In8BiAs9 (space group No. 160), far configuration / TM (remark: doubtful) / net magnetic moment of the simulation cell (spin only) 0.244 Bohr magnetons / largest atomic spin magnetic moment 0.016 Bohr magnetons
RbBeCl3 (space group No. 12), neutral hydrogen interstitial, 30-atom host supercell / v2-sregTM / net magnetic moment of the simulation cell (spin only) 1 Bohr magnetons
LaAuS2 (space group No. 57), arsenic-for-sulfur substitution (5-fold site), 1/16 substitution / optB88-vdW (remark: doubtful) / net magnetic moment of the simulation cell (spin only) 0.358 Bohr magnetons / largest atomic spin magnetic moment 0.063 Bohr magnetons
FrY2F7 (space group No. 65), sulfur-for-fluorine substitution (site 2 of 3), 1/21 substitution / r2SCAN+D3(BJ) / net magnetic moment of the simulation cell (spin only) 1 Bohr magnetons / largest atomic spin magnetic moment 0.769 Bohr magnetons